| Crystal | Space group | Case | Method | Remark | Workfunction [eV] |
|---|---|---|---|---|---|
| Y2Pt2BiSb | R3m | (11-20) surface, 9.4 Å film | PBE | - | 3.59 |
| NbP3Ta2 | - | thin (10-10)-oriented layer, about 10 Å thick ({11-20} on the underlying hexagonal axes), with W for the outermost Ta | r2SCAN+rVV10 | - | 4.65 |
| AgAs4Co (11-20) | R-3m, No. 166 | 6.3 Å film | PBE | - | 4.46 |
| TiSnS2Se2 | Pm | sheet, 4 layers | r2SCAN+D3(BJ)-ATM | doubtful | 6.10 |